First-principles data

amorphous InGaZnO4 of low density (4.75 g/cm³), Ga atom (with a share of the trapped electrons; neighbours O at 1.82, 1.85 and 1.87 Å; nearest metal In at 2.62 Å; 1.87 Å from the defect) at an O vacancy (charge 0; the missing O was bonded to 2 In and 1 Ga; nearest metals Ga at 1.9 Å, In at 1.9 Å, In at 2.4 Å, Zn at 3.3 Å and Zn at 3.4 Å) by r²SCAN (remark: a learned potential made the glass; the structure isn't a minimum in HSE06) -> number of s electrons gained within the atom's sphere on introducing the defect 0.06
Al3Sc in Pm-3m, free-standing 1.02 nm thick (100) film, 5 atomic layers, both faces Al-terminated, with 6 H atoms/nm² adsorbed in an ordered layer on the top face, 300 K, current along [010] by PBEsol on rescaled r2SCAN geometries (remark: not checked against measurements) -> ballistic-limit G/W (chemical potential shift Δμ = -0.2 eV) 6.18 G₀/nm, ballistic-limit G/W (chemical potential shift Δμ = -0.1 eV) 7.51 G₀/nm, ballistic-limit G/W (chemical potential shift Δμ = +0.1 eV) 7.46 G₀/nm, ballistic-limit G/W (chemical potential shift Δμ = +0.2 eV) 7.26 G₀/nm
beta-Si3N4, interstitial Ti (Ti(i)), q = +2, S = 1, approximate S6 symmetry by PBEsol on HSE06 geometries -> total nitrogen spin population 0.18 electrons, total silicon spin population 0.14 electrons, total titanium spin population 1.69 electrons
C2H2 adsorbate on the Hf/N-terminated HfN(100) facet by optB88-vdW//rev-vdW-DF2 (remark: the same calculation in rev-vdW-DF2 missed its lab check; the program warned about an electronic state) -> E_ads (negative if bound) -1.96 eV, ΔEf [CH4(g)/H2(g) reference] 2.47 eV
unsupported AlN(110) film (NaCl structure, Fm-3m, 10 cation layers), zero adsorbate coverage by r2SCAN+rVV10 (remark: not checked against measurements) -> surface formation energy (mean of both faces) 3.82 J/m2, relative energy (bulk P63mc wurtzite taken as zero) 836.2 meV per cation, energy of the crystal that it was cut from relative to the bulk wurtzite (P63mc) phase 289.1 meV per cation, abs. face-to-face vacuum-level offset 0.01 eV
a free-standing (100) film of 6 cation layers cut from polar orthorhombic (Pca21) ZrO2, polar axis c, 1×2 cell, bare, doped with 2 Y for Zr and 1 O vacancy per 51 Å² cell, dopants in the second cation layer by r2SCAN on r2SCAN+rVV10 geometries (remark: not checked against measurements; the doped film is only metastable) -> energy of solution of cubic bixbyite Y2O3 with formation of monoclinic ZrO2 0.549 eV per Y, vacuum-level step change ΔΔE_vac (doped minus undoped, dopant side minus opposite side) -0.40 eV
amorphous In-Ga-Zn oxide (In:Ga:Zn = 2:1:3), Ga atom (bonded to 4 O; 3.89 Å from the defect) at an O vacancy (charge +2; the missing O was bonded to 2 In, 1 Ga and 1 Zn; nearest metals In at 2.2 Å, Ga at 2.3 Å, In at 2.3 Å, Zn at 2.9 Å and Zn at 3.4 Å) by LAK on r2SCAN geometries (remark: such values missed their lab check; a learned potential made the glass; includes a lasting rearrangement of the glass) -> ⁷¹Ga quadrupolar coupling constant C_Q 21.5 MHz
a Si vacancy near the interface of SiO2 on the polar faces of 4H-SiC, 3.8 Å into the 4H-SiC from interface 2, the C face, (000-1), of 4H-SiC against SiO2, at a site bonded to 4 C by r²SCAN (remark: one site in one model; one charge is only metastable; the same calculation in HSE06 missed its lab check) -> (-3/-4) charge transition level above the VBM of 4H-SiC 3.07 eV
O vacancy near the interface of an amorphous SiO2 layer on a MoS2 monolayer, 2.5 Å into the amorphous SiO2 from interface 1, total charge +1, reaction: Si-H-Si → Si-Si + H on a nearby anion by HSE06+D3(BJ) (remark: one path at one site in one model; not checked against measurements) -> activation energy of the forward reaction 2.79 eV
the gas-phase dissociation RhH(CO)4⁺ → Rh(CO)4 + H⁺ by ωB97M-V//ωB97X-D3(BJ) (remark: not checked against measurements) -> dissociation energy (T = 0 K) 8.44 eV
GaAs in F-43m, no. 216, ordered alloy with P substituting for 1 of 4 As atoms, neutral Ga4As3P supercell, space group P-43m, (111)[11-2] shear, all other stress components relaxed by RPBE -> shear stress based on instantaneous area at a shear strain γ of 1.4% 0.48 GPa, shear stress based on instantaneous area at a shear strain γ of 3.5% 1.16 GPa, shear stress based on instantaneous area at a shear strain γ of 7% 2.19 GPa, shear stress based on instantaneous area at a shear strain γ of 10.5% 3.09 GPa, shear stress based on instantaneous area at a shear strain γ of 14% 3.84 GPa, shear stress based on instantaneous area at a shear strain γ of 17.5% 4.46 GPa
L12 Pt3Ag, relaxed using the r2SCAN functional by HSE06 + Boltzmann transport with a constant relaxation time (remark: the same calculation in r2SCAN missed its lab check on Hall coefficients for a constant mean free path) -> low-field Hall coefficient R0 at T = 295 K -1.70 ×10⁻¹⁰ m³/C
CH3NH(a) → CH2NH(a) + H(a) on the Si-terminated (112) face of the tetragonal polymorph of MoSi2 by harmonic transition-state theory on rev-vdW-DF2 (remark: this method missed its lab check on barriers) -> 200 °C forward rate constant, log10(k/s⁻¹) 0.0, 300 °C forward rate constant, log10(k/s⁻¹) 2.0, 400 °C forward rate constant, log10(k/s⁻¹) 3.5, log10 of the reverse reaction rate per site in s⁻¹ at unit coverages and 300 °C 5.0
reactant complex of the gas-phase abstraction Mo(PhEt)2 + H → Mo(cyclo[C(CH2CH2)CHCHCHCHCH])(PhEt) + H2, doublet; PhEt: ethylbenzene by PW6B95-D3(BJ)//ωB97X-D3(BJ) (remark: not checked against measurements) -> enthalpy relative to the separated reactants at 298 K -1.9 kJ mol⁻¹
bare RuAl(110), N atom (bonded to H and 2 Si) of intact adsorbed SiMe3(NHSiMe3), coverage 1.00 per nm² by PBEsol ΔSCF on r2SCAN+rVV10 geometries (remark: not checked against measurements; at best metastable, as a reacted form is lower) -> core-level N 1s binding-energy shift (relative to N bonded to H and 2 Si in gaseous SiMe3(NHSiMe3), after adding the adsorbate-free surface's work function) -0.60 eV
one Se atom on free-standing monolayer h-BN with a single B vacancy, at the transition state for passing through by RPBE-D3(0) on r2SCAN+rVV10 geometries -> total magnetic moment 1 μ_B
polar o-HfO2 co-doped with cation-site Ta (3.12%) and anion-site N (1.56%), stress-free, Hf31TaO63N SQS supercell, one configuration by r²SCAN (remark: not checked against measurements) -> orientationally averaged ε∞ 4.79
substitutional nitrogen impurity (N_O) in an amorphous oxide of In and Ga in the atomic ratio 1:5, O site, originally CN = 3 with r(O–Ga) = 1.83, 1.95, 1.95 Å by DD-PBE0 (remark: a learned potential made the glass; not checked against measurements, and a related check on crystals missed; one site in one model) -> (−1/+1) CTL below the CBM 1.29 eV, (−1/+1) CTL above the VBM 3.03 eV
face-centered cubic Al(111) coated with a thin melt-quenched SiO2 film, film areal density 38×10¹⁴ cm⁻², averaged over 2 structural models, A = 111 Å² by r²SCAN (remark: a learned potential made the layer) -> avg. Al-O bond length, deposit–substrate 1.83 angstrom, avg. Al-Si bond length, deposit–substrate 2.51 angstrom
gaseous tBuCl, name: tert-butyl chloride by binary-encounter-Bethe (BEB) theory on Hartree-Fock orbitals with an ωB97M-V threshold -> maximum of the total ionization cross section σ_ion(E) for electron collisions 13.8 Å²
4H-SiC, substitutional La on the Si site (La(Si)), 4H, Si(k) site, q = -1, defect concentration 1×10²⁰ cm⁻³, free-carrier scattering neglected, directionally averaged by PBEsol (partly with r2SCAN force constants) + T-matrix and Boltzmann transport (remark: the same calculation in r2SCAN missed its lab check on dopants that give free carriers; from a small supercell, whose images affect the defect strongly) -> κL (300 K, defect mass perturbation only) 151 W/m·K
five-coordinate site of α-AlF3(01-12), top Al atom (originally bonded to 5 F) carrying 3 Br (the surface has 3 F fewer), surface unit cell of 1.92 nm² by r2SCAN+rVV10 (remark: a state may be metastable) -> Bader net atomic charge (NAC) of Al 2.49 e, combined Bader charge of the ligands -2.30 e, outward displacement of the Al atom 2.20 angstrom, shortest Al–surface bond length 1.77 angstrom, remaining back-bond count of the Al atom to the surface 2
bare TiN(100), reaction IiPr → C9H15N2* + H* (by C-H scission, with the H going to the surface's N; IiPr = 1,3-diisopropylimidazol-2-ylidene), 1.16 nm² cell by rev-vdW-DF2//r2SCAN+rVV10 (remark: r2SCAN+rVV10 missed its lab check on barriers; crowded by its periodic images) -> surface reaction barrier starting from the adsorbed state 1.12 eV, transition-state energy relative to the separated reactants -0.44 eV
activated complex through which H2 oxidatively adds to Pt(CH3)2(CO) in the gas phase to yield PtH2(CH3)2(CO), step 2 of 2 along the triplet reaction coordinate by ωB97X-D3(BJ) -> imaginary frequency magnitude 798 1/cm, Hirshfeld fragment charge (first reactant) 0.03 e, sum of atomic spin populations over the first reactant 1.80